indium hydroxide (In(OH)3) in P1, No. 1; r2SCAN+rVV10; volume 10 Å³/atom
LuVO3 in R-3, No. 148; r²SCAN; volume 12 Å³/atom
NaAgSnSe2 in P21/m, No. 11; HSEsol; calculated least direct gap 0.88 eV; density 5.60 g/cm³; energy above competing phases 28 meV/atom
YZr5C2N in P3m1, No. 156; rev-vdW-DF2; energy of formation -0.9 eV/atom
ScZrSiP in Pmmn, No. 59; r²SCAN; energy of formation -1.3 eV/atom
Rb2Li11Se6 in R3m, No. 160; r²SCAN; density 2.68 g/cm³; energy above competing phases 62 meV/atom; cohesive energy 3.07 eV/atom; states at Fermi level 0.04 per eV per atom
AgLa2CuSe4 in P21, No. 4; HSE06; calculated band gap 1.7 eV
CaMoF6 in P21/c; r2SCAN+U (remark: the magnetic order is undecided); largest atomic moment 1.10 μB; magnetisation 0.17 T; lead of parallel spins over the best other order 0.0 meV per magnetic atom
PI3 in P63; r2SCAN+D4; density 4.17 g/cm³; energy above competing phases 14 meV/atom; vs experiment: density = 4.18 g/cm³ (hexagonal, X-ray density)
lithium hexafluorosilicate (Li2SiF6) in P42/mnm, No. 136; PBE; calculated least direct gap 7.91 eV
Pb2Mg(BO3)2 in R-3m; r²SCAN; electronic permittivity by r2SCAN 4.81
CsBa2BiCl2 in P-3m1; HSEsol; volume 40 Å³/atom
BeSb2 in I41/amd, No. 141; r²SCAN; volume 26 Å³/atom
Li3Mn2In3O8 in P-4m2, No. 115; r2SCAN+U; density 5.79 g/cm³; energy above competing phases 20 meV/atom
AgMnO2 in C2/m, No. 12; PBE; calculated least direct gap 0.73 eV
MgBe2O3 in Cmc21, No. 36; r2SCAN0; calculated least direct gap 8.59 eV; density 3.12 g/cm³; energy above competing phases 60 meV/atom